RuPt<sub>3</sub>Ni<sub>2</sub> (P3m1) by r2SCAN+SOC => D(E) averaged from about 0.2 eV below to about 0.2 eV above E<sub>F</sub> 1.051 states/eV per atom, largest single-site spin moment (m<sub>max</sub>) 1.003 μ_B, largest orbital moment magnitude on any atom 0.058 μ_B
D022 TaNi<sub>3</sub> by r2SCAN+rVV10 => D(E) averaged from about 0.2 eV below to about 0.2 eV above E<sub>F</sub> 0.361 states/eV per atom, average Fermi velocity 4.553 10⁵ m/s
Ta<sub>4</sub>Rh (I4/m) by rev-vdW-DF2 => D(E) averaged from about 0.2 eV below to about 0.2 eV above E<sub>F</sub> 0.674 states/eV per atom
CuTiSn (P6<sub>3</sub>mc) by LDA => D(E) averaged from about 0.2 eV below to about 0.2 eV above E<sub>F</sub> 0.588 states/eV per atom
MoCrB<sub>2</sub> (Amm2) by TPSS => D(E) averaged from about 0.2 eV below to about 0.2 eV above E<sub>F</sub> 0.571 states/eV per atom, average Fermi velocity 4.115 10⁵ m/s
ZrV (P4/nmm) by PBEsol => D(E) averaged from about 0.2 eV below to about 0.2 eV above E<sub>F</sub> 1.158 states/eV per atom, average Fermi velocity 2.922 10⁵ m/s, Drude plasma energy ħω_p averaged over directions 4.457 eV, Drude ħω_p (ab-plane component) 4.833 eV, unscreened plasma frequency along c 3.588 eV, mean ρ<sub>0</sub> × λ over crystal directions 9.174 10⁻¹⁶ Ω m²
SrRhAl<sub>6</sub> (P4/mmm) by vdW-DF-cx => D(E) averaged from about 0.2 eV below to about 0.2 eV above E<sub>F</sub> 0.349 states/eV per atom
YCu<sub>4</sub>Zn<sub>2</sub> (I4/mmm) by r²SCAN => D(E) averaged from about 0.2 eV below to about 0.2 eV above E<sub>F</sub> 0.449 states/eV per atom
Co2TaSi3 (P-4m2) by HSE06 => D(E) averaged from about 0.2 eV below to about 0.2 eV above E<sub>F</sub> 0.270 states/eV per atom, shear modulus (VRH average) 89.52 GPa, Young's modulus (Voigt–Reuss–Hill average) 234.1 GPa, C11 302.8 GPa, C12 167.3 GPa, C13 136.1 GPa
MgZr<sub>2</sub>Pd<sub>3</sub> (P4/mmm) by PBEsol => D(E) averaged from about 0.2 eV below to about 0.2 eV above E<sub>F</sub> 0.838 states/eV per atom, C11 117.9 GPa, C12 123.1 GPa, C13 115.7 GPa, C33 169.3 GPa, C44 42.89 GPa
Y<sub>3</sub>AsS<sub>2</sub> (P-3m1) by BEEF-vdW => D(E) averaged from about 0.2 eV below to about 0.2 eV above E<sub>F</sub> 0.392 states/eV per atom
PtSi (Pm-3m) by TM => D(E) averaged from about 0.2 eV below to about 0.2 eV above E<sub>F</sub> 0.313 states/eV per atom, average Fermi velocity 10.56 10⁵ m/s
ordered La<sub>2</sub>Cr<sub>2</sub>Se<sub>0.5</sub>S<sub>0.5</sub> (C2/m) by HISS+SOC (remark: not the ground state; doubtful) => D(E) averaged from about 0.2 eV below to about 0.2 eV above E<sub>F</sub> 0.342 states/eV per atom
HfPtPdAu (I-4m2) by BEEF-vdW => D(E) averaged from about 0.2 eV below to about 0.2 eV above E<sub>F</sub> 0.315 states/eV per atom, average Fermi velocity 6.218 10⁵ m/s, shear modulus (VRH average) 71.18 GPa, Young's modulus (Voigt–Reuss–Hill average) 187.9 GPa, C11 228.2 GPa, C12 147.2 GPa
Au<sub>5</sub>Ag (P4/mmm) by SCAN => D(E) averaged from about 0.2 eV below to about 0.2 eV above E<sub>F</sub> 0.290 states/eV per atom
TiV2Ru (F-43m) by AM05 => D(E) averaged from about 0.2 eV below to about 0.2 eV above E<sub>F</sub> 1.129 states/eV per atom, average Fermi velocity 3.828 10⁵ m/s, shear modulus (VRH average) 74.48 GPa, Young's modulus (Voigt–Reuss–Hill average) 200.7 GPa, C11 353.3 GPa, C12 151.4 GPa
Ti<sub>3</sub>Ir<sub>2</sub>NiAl<sub>3</sub> (P-62m), +4.5% biaxial strain in the (0001) plane by PBEsol => D(E) averaged from about 0.2 eV below to about 0.2 eV above E<sub>F</sub> 0.677 states/eV per atom, ΔE vs. the undeformed cell 55.40 meV per atom, ⟨σ<sub>∥</sub>⟩ (tension positive) 12.59 GPa
CmPd2 (Fd-3m) by LDA (remark: not the ground state) => D(E) averaged from about 0.2 eV below to about 0.2 eV above E<sub>F</sub> 0.501 states/eV per atom, spin polarization near the Fermi level -20.65 %, largest single-site spin moment (m<sub>max</sub>) 6.600 μ_B
SnGe6C (P3m1), +2.25% uniaxial strain along [0001] by r²SCAN => D(E) averaged from about 0.2 eV below to about 0.2 eV above E<sub>F</sub> 0.170 states/eV per atom, ΔE vs. the undeformed cell 5.832 meV per atom, tension-positive uniaxial stress 3.739 GPa
Hf<sub>2</sub>CP (P6<sub>3</sub>/mmc) by LDA => D(E) averaged from about 0.2 eV below to about 0.2 eV above E<sub>F</sub> 0.424 states/eV per atom
β1-Cu<sub>3</sub>Al, -0.75% uniaxial strain along [111] by r²SCAN => D(E) averaged from about 0.2 eV below to about 0.2 eV above E<sub>F</sub> 0.255 states/eV per atom, average Fermi velocity 12.22 10⁵ m/s, ΔE vs. the undeformed cell 0.614 meV per atom, tension-positive uniaxial stress -2.241 GPa
IrPtCuGa (F-43m) by MS0 => D(E) averaged from about 0.2 eV below to about 0.2 eV above E<sub>F</sub> 0.342 states/eV per atom, average Fermi velocity 6.344 10⁵ m/s
Nb<sub>4</sub>AuZnC<sub>2</sub> (P-6m2), on the lattice of Nb4AuAlC2 by r²SCAN => D(E) averaged from about 0.2 eV below to about 0.2 eV above E<sub>F</sub> 0.506 states/eV per atom
La2Al3Ge (P-6m2) by r²SCAN => D(E) averaged from about 0.2 eV below to about 0.2 eV above E<sub>F</sub> 0.410 states/eV per atom, Drude plasma energy ħω_p averaged over directions 3.676 eV, Drude ħω_p (ab-plane component) 3.899 eV, unscreened plasma frequency along c 3.183 eV, mean ρ<sub>0</sub> × λ over crystal directions 20.62 10⁻¹⁶ Ω m², ρ<sub>0λ</sub> within the basal plane 18.49 10⁻¹⁶ Ω m²
Ti2Os (P-3m1) by PBEsol => D(E) averaged from about 0.2 eV below to about 0.2 eV above E<sub>F</sub> 0.963 states/eV per atom, spin polarization near the Fermi level -0.08 %, shear modulus (VRH average) 76.97 GPa, Young's modulus (Voigt–Reuss–Hill average) 205.0 GPa, C11 304.7 GPa, C12 159.5 GPa
TaNbRu (I4mm) by HSE06 => D(E) averaged from about 0.2 eV below to about 0.2 eV above E<sub>F</sub> 0.560 states/eV per atom, average Fermi velocity 5.069 10⁵ m/s
ScNb<sub>2</sub>Zn (P4/mmm) by LAK => D(E) averaged from about 0.2 eV below to about 0.2 eV above E<sub>F</sub> 1.096 states/eV per atom
SrRuGa (P4/nmm) by optB86b-vdW => D(E) averaged from about 0.2 eV below to about 0.2 eV above E<sub>F</sub> 0.714 states/eV per atom
RuCuGa2 (P4/mmm) by GAM => D(E) averaged from about 0.2 eV below to about 0.2 eV above E<sub>F</sub> 0.460 states/eV per atom, average Fermi velocity 5.558 10⁵ m/s
Ti<sub>2</sub>PtS<sub>4</sub>Se<sub>2</sub> (P3m1) by LDA => D(E) averaged from about 0.2 eV below to about 0.2 eV above E<sub>F</sub> 0.245 states/eV per atom
TaMoN<sub>2</sub> (Pmma) by optB86b-vdW => D(E) averaged from about 0.2 eV below to about 0.2 eV above E<sub>F</sub> 0.453 states/eV per atom
TaRh<sub>2</sub> (Cmmm) by AM05 => D(E) averaged from about 0.2 eV below to about 0.2 eV above E<sub>F</sub> 0.493 states/eV per atom